Simulation summary

Formula	Case	Theory	Remark	Result
amorphous indium gallium zinc oxide with an atomic ratio of In:Ga:Zn = 2:3:1	O atom (neighbours Ga at 1.95 Å (which has 5 O), In at 2.09 Å (4 O), In at 2.32 Å (5 O), In at 2.39 Å (6 O); 2.66 Å from the defect) at an O vacancy holding one H (charge +1; as H on metal; the missing O was bonded to 2 In and 2 Ga; nearest metals Ga at 1.9 Å, Ga at 2.2 Å, In at 2.4 Å, In at 2.4 Å and Zn at 3.5 Å)	r2SCAN meta-GGA	such values missed their lab check; a learned potential made the glass	NQCC C_Q for ¹⁷O -1.69 MHz; asymmetry parameter η of the electric field gradient tensor 0.68
amorphous In-Ga oxide (In:Ga = 1:5)	O atom (bonded to 1 In and 2 Ga; 2.72 Å from the defect) at interstitial H (charge -1; as H on metal; nearest metals In at 1.8 Å, Ga at 2.5 Å, Ga at 2.7 Å, Ga at 2.9 Å and Ga at 3.0 Å)	r2SCAN meta-GGA	such values missed their lab check; a learned potential made the glass; usually not the lowest form at this charge; the sign means little, as η is near 1	NQCC C_Q for ¹⁷O 5.00 MHz; asymmetry parameter η of the electric field gradient tensor 0.90
indium gallium oxide (amorphous, 1 In per 2 Ga)	O atom (bonded to 1 In and 2 Ga; 2.55 Å from the defect) at an O vacancy holding one H (charge -1; as H on metal; the missing O was bonded to 3 Ga; nearest metals Ga at 1.6 Å, Ga at 2.1 Å, Ga at 2.9 Å, In at 3.1 Å and In at 3.4 Å)	LAK on r²SCAN geometries	such values missed their lab check; a learned potential made the glass; metals trap two of the electrons, and in HSE06 such forms are almost never as stable as charge +1; includes a lasting rearrangement of the glass	NQCC C_Q for ¹⁷O 5.23 MHz
gallium zinc oxide (amorphous, 5 Ga per 1 Zn)	O atom (bonded to 3 Ga at 1.86 to 1.93 Å), defect-free, quenched sample 3	LAK on r²SCAN geometries	such values missed their lab check; a learned potential made the glass	NQCC C_Q for ¹⁷O 5.32 MHz
indium gallium oxide (amorphous, 2 In per 1 Ga)	O atom (bonded to 4 In; 3.37 Å from the defect) at an O vacancy holding one H (charge +1; as H on metal; the missing O was bonded to 3 In and 1 Ga; nearest metals In at 2.2 Å, In at 2.2 Å, In at 2.2 Å, Ga at 2.3 Å and Ga at 4.0 Å)	HSE06 on r²SCAN geometries	such values missed their lab check; a learned potential made the glass	NQCC C_Q for ¹⁷O -1.83 MHz
amorphous indium gallium zinc oxide with an atomic ratio of In:Ga:Zn = 1:1:4	O atom (bonded to 1 In and 4 Zn; 3.12 Å from the defect) at an O vacancy with one H 3.8 Å away (charge -1; as H on metal; the missing O was bonded to 1 In, 1 Ga and 2 Zn; the metals nearest to the vacant site are Zn at 1.6 Å, In at 1.6 Å, Zn at 2.1 Å, Zn at 2.4 Å and Ga at 2.9 Å)	HSE06 on r²SCAN geometries	such values missed their lab check; a learned potential made the glass; it may ionize in a larger cell; metals trap two of the electrons, and in HSE06 such forms are almost never as stable as charge +1	NQCC C_Q for ¹⁷O -2.52 MHz
amorphous indium gallium zinc oxide with an atomic ratio of In:Ga:Zn = 2:1:2	O atom (bonded to 1 In and 3 Zn; 3.07 Å from the defect) at an O vacancy with one H 3.2 Å away (charge -1; as H on metal; the missing O was bonded to 1 In, 1 Ga and 2 Zn; the metals nearest to the vacant site are Ga at 1.5 Å, In at 1.9 Å, Zn at 2.2 Å, In at 3.0 Å and In at 3.6 Å)	r2SCAN meta-GGA	such values missed their lab check; a learned potential made the glass; metals trap two of the electrons, and in HSE06 such forms are almost never as stable as charge +1	NQCC C_Q for ¹⁷O -1.54 MHz; asymmetry parameter η of the electric field gradient tensor 0.67
amorphous indium gallium zinc oxide with an atomic ratio of In:Ga:Zn = 1:3:6	O atom (bonded to 2 Ga and 1 Zn; 3.16 Å from the defect) at an O vacancy (charge 0; the missing O was bonded to 2 Ga and 1 Zn; nearest metals Ga at 1.0 Å, Ga at 2.0 Å, Zn at 2.4 Å, Zn at 3.1 Å and Zn at 3.6 Å)	LAK on r²SCAN geometries	such values missed their lab check; a learned potential made the glass	NQCC C_Q for ¹⁷O 4.91 MHz
amorphous indium gallium zinc oxide with an atomic ratio of In:Ga:Zn = 10:1:1	O atom (bonded to 4 In at 2.07 to 2.37 Å), defect-free, quenched sample 5	LAK on r²SCAN geometries	such values missed their lab check; a learned potential made the glass	NQCC C_Q for ¹⁷O 1.89 MHz
amorphous Ga-Zn oxide (Ga:Zn = 2:1)	O atom (neighbours Ga at 1.86 Å (which has 4 O), Ga at 1.88 Å (4 O), Zn at 1.95 Å (4 O); 2.94 Å from the defect) at an O vacancy (charge +2; the missing O was bonded to 2 Ga and 1 Zn; nearest metals Ga at 2.3 Å, Ga at 2.5 Å, Ga at 2.6 Å, Zn at 3.1 Å and Ga at 3.4 Å)	r2SCAN meta-GGA	such values missed their lab check; a learned potential made the glass	NQCC C_Q for ¹⁷O 5.47 MHz; asymmetry parameter η of the electric field gradient tensor 0.38
amorphous InGaZnO4 quenched at 3 K/ps	O atom (bonded to 2 In, 1 Ga and 1 Zn; to 1 In, 1 Ga and 1 Zn without the defect; 3.04 Å from the defect) at an O vacancy with one H 3.6 Å away (charge -1; as H on metal; the missing O was bonded to 2 In and 1 Zn; the metals nearest to the vacant site are Zn at 1.4 Å, Ga at 1.5 Å, In at 2.4 Å, Zn at 2.9 Å and Zn at 3.5 Å)	r2SCAN meta-GGA	such values missed their lab check; a learned potential made the glass; metals trap two of the electrons, and in HSE06 such forms are almost never as stable as charge +1; the sign means little, as η is near 1	NQCC C_Q for ¹⁷O -3.38 MHz; asymmetry parameter η of the electric field gradient tensor 0.91
gallium zinc oxide (amorphous, 1 Ga per 1 Zn)	O atom (bonded to 1 Ga and 2 Zn; 2.43 Å from the defect) at interstitial H (charge -1; as H on metal; nearest metals Zn at 1.6 Å, Zn at 1.8 Å, Ga at 2.9 Å, Zn at 3.2 Å and Zn at 3.3 Å)	LAK on r²SCAN geometries	such values missed their lab check; a learned potential made the glass; usually not the lowest form at this charge	NQCC C_Q for ¹⁷O 4.18 MHz